r2SCAN+rVV10 predicts that the reaction O-H* + WCl6 → O-WCl5* + HCl (first ligand exchange) on α-cristobalite SiO2(101) with a single-silanol surface concentration of 4.9 × 10¹⁴ cm⁻² (simulation box cross-sectional area: 1.63 nm2) has a ZPE(TS) − ZPE(adsorbed reactants) of 0.00 eV, a change in zero-point energy from the separated reactants to the transition state of 0.01 eV, a ZPE(adsorbed pre-reaction complex) − ZPE(separated reactants) of 0.01 eV and a ZPE(separated products) − ZPE(separated reactants) of -0.12 eV.

r2SCAN ΔSCF on r2SCAN+rVV10 geometries gives a V atom (in Cl2OV; bonded to O and 2 Cl, and to 2 O of the surface) of the adsorbed product of the step O-H* + VOCl3 → O-VOCl2* + HCl on hydroxylated monoclinic HfO2 (-111) facet with 2.3 terminal OH and 2.3 μ-OH groups per nm² (θ = 0.76 nm⁻²) (remark: not checked against measurements; the product may have lower forms; less sure for a transition metal in a compound) an initial-state effect on the vanadium 2p3/2 binding-energy shift with respect to V bound to O and 3 Cl in gas-phase VOCl3 of -0.37 eV.